Computed values

Ca-Mg-Cu compound CaMg₂Cu₂ in C2/m, #12, neutral B interstitial (Bᵢ), 45-atom simulation cell, with respect to the elemental phases by vdW-DF3-opt2 (remark: doubtful: it includes the strain energy of another functional's geometry) → E_form 1.4 eV
Y-Ga-Al compound YGaAl₂ in P4/mmm, #123 by HSEsol → calculated band gap E_g 0.0 eV
Sc₃Si₅ (scandium silicide) in P1, #1, neutral Si vacancy (V_Si) (3-fold site), 32-atom supercell, Si-rich conditions by r2SCAN+D3(BJ) → E_form 1.5 eV
La-Y-Ga-Al compound LaYGaAl in F4̄3m, #216, neutral Y vacancy (V_Y), supercell of 32 atoms by r2SCAN meta-GGA → mean outward relaxation of the nearest neighbours around the defect 0.020 Å, maximum atomic displacement in the host lattice 0.142 Å
Ca-Y compound CaY₃ in P6₃/mmc, #194, (0001) face, 11.4 Å thin film by MGGAC → workfunction 3.2 eV
lead metastannate in R3̄, #148, (112̄0) face, 5.5 Å thin film by HSE06 hybrid DFT → electron affinity χ 2.8 eV
Ni2AuSn4 in R-3m, Cd substituting for Au, 1 in 4 by r2SCAN+SOC (remark: doubtful: it includes the strain energy of another functional's geometry) → substitutional energy 0.6 eV
Ca3Ni2Ga3 in C2/m, (010) surface, 6.1 Å film by HSEsol (remark: doubtful: it includes the strain energy of another functional's geometry) → γ_surf 1.3 J m⁻²